First-principles data

## HfSi5C6 [R3]
HSE06 results
calculated direct band gap: 3.000 eV

## NaLiV2S4 [P-3m1]
HSE12 results
calculated direct band gap: 0.976 eV